formula	space group	case	method	remark	equilibrium activation energy of diffusion by Hf vacancies, from its most stable site (Hf-rich) [eV]	equilibrium activation energy of diffusion by Hf vacancies, from its most stable site (B-rich) [eV]
HfB2	P6/mmm	dissolved Ca, rich limits set by the pure elements or spontaneous vacancies, ignoring other compounds	r2SCAN meta-GGA	this method missed its lab check; may not be converged with the cell's size; this route is in doubt	11.28	8.07